Calculated properties

[LDA on r2SCAN+rVV10 geometries] substrate-free ultrathin film of anatase-type TiO2 (parent space group I41/amd, (101) orientation, 4 cation layers), -2% equibiaxial strain, adsorbate-free (remark: not checked against measurements; these methods wrongly put other TiO2 phases below rutile): energy relative to the bulk rutile (P42/mnm) phase without strain = 190.1 meV per cation, energy of the equally strained crystal that it was cut from relative to the bulk rutile (P42/mnm) phase without strain = -30.9 meV per cation